DFT results

Q: What does DFT-LDA give for a (10-10)-oriented surface of WV₂ (No. 164) (3.7-Å-thick slab) (remark: doubtful: it includes the strain energy of another functional's geometry)?
A: The γ_surf is 3.15 J/m2.

Task: estimate the HSE06 hybrid DFT result for a (010)-oriented surface of PtNbGe (No. 11) (5.8-Å-thick slab).
Answer: WF 4.60 eV